First-principles data

Calculations on N2H4 on clean Rh(111) (molecular adsorbate, areal density 1.01 nm⁻²) with rev-vdW-DF2 yield a shortest bond from adsorbate N to surface Rh of 2.13 Å.